r2SCAN+rVV10 predicts that Sc2TcCu (Fm-3m) has a density of 6.30 g/cm³, an energy above competing phases of 24 meV/atom, a cohesive energy of 5.04 eV/atom and a states at Fermi level of 0.47 per eV per atom.